DFT results

With r2SCAN+U, we obtain for Tutton salt Rb2Cu(SO4)2·6H2O a calculated band-gap energy of 2.73 eV.

With r2SCAN+rVV10, we obtain for ZnMnTe2 (R3m) a Pugh ratio (K/G) of 2.73, a longitudinal sound velocity of 3.62 km/s, a speed of sound (transverse waves) of 1.80 km/s, a vm of 2.02 km/s, a T_Debye of 194 K and a minimum lattice thermal conductivity of 0.42 W/(m K).

With r2SCAN+rVV10, we obtain for RbIBr4 (C2/c) a magnitude of e²qQ/h at the I site of 2595 MHz and a highest-frequency I NQR line of 778 MHz.

With r2SCAN+rVV10, we obtain for K2AgYCl6 (P21/c) an energy above hull (E_hull) of 23 meV atom⁻¹, a cohesive energy of 3.89 eV per atom and a mass per unit volume of 3.00 g/cc.